Cs3Mo2N5(11-23) slab (R-3c, rhombohedral)
functional: r2SCAN meta-GGA
E_surf: 0.76 J/m2

La3Ag3Bi4 (I-43d, cubic)
functional: r2SCAN meta-GGA
rigidity modulus: 33 GPa
Young's modulus (Y): 84 GPa

Y2Cd14Ga3 (R-3m, rhombohedral)
functional: GGA-PBEsol
formation enthalpy: -0.11 eV per atom

Ca3Al4 (Immm, orthorhombic)
functional: r2SCAN+rVV10
net spin moment: 0.00 μB per atom

KCuO2 (Cmcm, orthorhombic), temperature: 300
functional: Boltzmann equation in the hybrid HSE06
mean phonon thermal conductivity at 300 K from Boltzmann transport with the HSE06 hybrid functional: 6.54 W/m-K
smallest principal value of the HSE06 BTE lattice thermal conductivity tensor at 300 K: 1.81 W/m-K
lattice thermal conductivity anisotropy ratio κ_max/κ_min at 300 K (BTE, HSE06): 8.25
mean frequency-normalised phonon linewidth at 300 K from HSE06 Boltzmann transport: 2.67 %
wave-like tunneling fraction of κL at 300 K from the Boltzmann transport equation with HSE06: 4.74 %

Cu6AlSi(2 0 1) slab (Pmm2, orthorhombic)
functional: r2SCAN meta-GGA
E_surf: 1.33 J/m2

ZnSi8S (R3m, rhombohedral)
functional: r2SCAN meta-GGA
net spin moment: 0.00 μB per atom

OsInGa2 (P-421m, tetragonal)
functional: HSE06 hybrid DFT
calculated Eg (direct): 1.22 eV